DFT results

decomposition of surface-bound SiH$_{3}$Br to surface-bound SiH$_{2}$Br and hydrogen adatom on Mo(110)
functional: r2SCAN+rVV10//rev-vdW-DF2
remark: not checked against measurements
Δ$_{r}$E for separately adsorbed species: -0.43 eV

cyclo[CCCH$_{2}$CH$_{2}$CH(O)CH]* → CCH$_{2}$CH$_{2}$CH(O)CHC* on Ru(0001)
functional: RPBE//rev-vdW-DF2
remark: not checked against measurements
Δ$_{r}$E for separately adsorbed species: -0.84 eV